Crystal & System & Method & Remark & Charge state stable throughout the band gap of amorphous InGaZnO4 [e] \\
\hline
missing O atom with F added, near the boundary of amorphous SiO2 on amorphous InGaZnO4 & 2.2 angstroms inside the InGaZnO4 (amorphous) from interface 2 & HISS & one site in one model; shallow levels aren't counted & 1 \\
an O vacancy near the interface of amorphous Al2O3 on amorphous InGaZnO4 & 0.7 Å into the amorphous InGaZnO4 from interface 2 & hybrid DFT (HSE06) & one site in one model; shallow levels aren't counted; a lower structure may be missing & 2 \\
missing O atom with H added, near the boundary of amorphous HfO2 on amorphous InGaZnO4 & 0.0 angstroms inside the HfO2 (amorphous) from interface 1 & DFT (r2SCAN) & one site in one model; shallow levels aren't counted; the passivant doesn't stay bonded at the defect; includes a wider rearrangement of the stack; its depth differs with its charge & 3 \\